Crystal; Symmetry; Case; Theory; Remark; Result
zirconium nitride iodide (ZrNI); -; two-dimensional (2D) nanosheet; DFT-PBEsol; -; "⟨dNN⟩ 2.514 Å; height difference Δz between the highest and lowest atoms 5.867 Å; cell parameter a 3.765 Å; average Zr-site bond length (4 nearest neighbors) 2.117 Å"
Co₂LaB₂; I4/mmm; +3% uniaxial strain along [001], other dimensions held; DFT (r2SCAN); -; "⟨dNN⟩ 2.204 Å; minimum first-shell distance around B 1.978 Å; longest B bond length in the first coordination shell 1.978 Å"
BiZnHf; I4/mmm; +1.5% shear strain between [110] and [001]; DFT (r2SCAN); -; "⟨dNN⟩ 2.912 Å; minimum first-shell distance around Hf 2.903 Å; longest Hf bond length in the first coordination shell 3.134 Å"
Hg3S2Te; P63mc; on the lattice of Cd3S2Te; DFT (r2SCAN); -; "⟨dNN⟩ 2.594 Å; average Hg-site bond length (4 nearest neighbors) 2.651 Å"
FeMnRb₂C₆N₆; Fm3̄m; on the lattice of Cs2MnFeC6N6; DFT (r2SCAN); doubtful: a control may not isolate what it is meant to, or may not be quite as described; "⟨dNN⟩ 1.557 Å; average Rb-site bond length (24 nearest neighbors) 3.594 Å"
Cr4SiC2P; P-6m2; on the lattice of Nb4SiC2P; DFT (r2SCAN); -; "⟨dNN⟩ 2.297 Å; average Cr-site bond length (3 nearest neighbors) 2.192 Å"
TiHfN; P4/nmm; on the lattice of HfCrN; DFT (r2SCAN); -; "⟨dNN⟩ 2.079 Å; mean first-shell distance at the Ti site 2.044 Å"
ordered Nb₃Al₀.₅Ga₀.₅; Pm3̄; on the lattice of Nb6AlSn; DFT (r2SCAN); -; "⟨dNN⟩ 2.676 Å; average Ga-site bond length (12 nearest neighbors) 2.936 Å"
PtSn₂HfS₈; P2/m; on the lattice of HfSn2PtSe8; r2SCAN+D3(BJ); -; "⟨dNN⟩ 2.496 Å; average S-site bond length (3 nearest neighbors) 2.563 Å"
GaFe₂C; P6̄m2; -3% biaxial strain in the (10-10) plane, other dimensions held; DFT-PBEsol; -; "⟨dNN⟩ 2.024 Å; minimum first-shell distance around Ga 2.488 Å; longest Ga bond length in the first coordination shell 2.820 Å"
B₄N₂PAs; Cm; on the lattice of B4N2PSb; DFT (r2SCAN); -; "⟨dNN⟩ 1.604 Å; average As-site bond length (3 nearest neighbors) 2.127 Å"
TiCa₂O₃F₂; P4/nmm; on the lattice of Sr2TiO3F2; hybrid DFT (HSE06); -; "⟨dNN⟩ 2.121 Å; mean first-shell distance at the Ca site 2.509 Å"
AuAg₂Sb₄; C2/m; on the lattice of Ag2AuIn4; DFT-PBEsol; -; "⟨dNN⟩ 2.777 Å; mean first-shell distance at the Sb site 2.987 Å"
ZnCu₂Ca₂O₂S₂; I4/mmm; +3% biaxial strain in the (100) plane, other dimensions held; DFT (r2SCAN); -; "⟨dNN⟩ 2.280 Å; minimum first-shell distance around O 1.959 Å; longest O bond length in the first coordination shell 2.018 Å"
Ti₂YGe₄; Immm; on the lattice of YSc2Ge4; DFT (r2SCAN); -; "⟨dNN⟩ 2.668 Å; average Ti-site bond length (7 nearest neighbors) 2.762 Å"
Fe5Ir; Amm2; +0.75% shear strain between [100] and [001]; DFT-PBEsol; doubtful; "⟨dNN⟩ 2.424 Å; minimum first-shell distance around Fe 2.399 Å; longest Fe bond length in the first coordination shell 2.618 Å"
ordered Mg₀.₂₅Hg₀.₇₅S; R3m; +2% uniaxial strain along [1-100], other dimensions held; hybrid DFT (HSE06); -; "⟨dNN⟩ 2.538 Å; minimum first-shell distance around S 2.464 Å; longest S bond length in the first coordination shell 2.582 Å"
Pd₅Pt₂; C2/m; +2% biaxial strain in the (001) plane, other dimensions held; DFT (r2SCAN); -; "⟨dNN⟩ 2.771 Å; minimum first-shell distance around Pd 2.764 Å; longest Pd bond length in the first coordination shell 2.859 Å"
TiS₂O₆; P3̄m1; on the lattice of ZrS2O6; r2SCAN+D3(BJ); -; "⟨dNN⟩ 1.584 Å; average Ti-site bond length (6 nearest neighbors) 1.977 Å"
Ag6AsPO8; R3; -4.5% biaxial strain in the (10-10) plane, other dimensions held; DFT (r2SCAN); -; "⟨dNN⟩ 1.841 Å; minimum first-shell distance around Ag 2.167 Å; longest Ag bond length in the first coordination shell 2.464 Å"
Fe₃Zn₂Ge; R3̄m; spins up-up-down; DFT-PBEsol; -; ⟨dNN⟩ 2.473 Å
Al₃NiNb₂; P6₃/mmc; +2.4% biaxial strain in the (10-10) plane, other dimensions held; DFT (r2SCAN); -; "⟨dNN⟩ 2.620 Å; minimum first-shell distance around Ni 2.486 Å; longest Ni bond length in the first coordination shell 2.502 Å"
tetradymite-type Sb₂SeTe₂; -; -3% biaxial strain in the (11-20) plane, other dimensions held; r2SCAN+D3(BJ); -; "⟨dNN⟩ 2.941 Å; minimum first-shell distance around Te 2.939 Å; longest Te bond length in the first coordination shell 2.961 Å"
Zn₂Hg₅Se₃Te₄; R3m; on the lattice of Cd5Zn2Se3Te4; DFT (r2SCAN); -; "⟨dNN⟩ 2.659 Å; average Hg-site bond length (4 nearest neighbors) 2.737 Å"